First-principles data

Q: What does HSE06+SOC give for ordered Na₀.₅Li₂.₅Sn₂ (R3m, #160)?
A: The undoped Seebeck coefficient (c, 300 K) is -5 μV/K, the undoped Seebeck coefficient (c, 600 K) is -3 μV/K and the undoped Seebeck coefficient (c, 900 K) is 2 μV/K.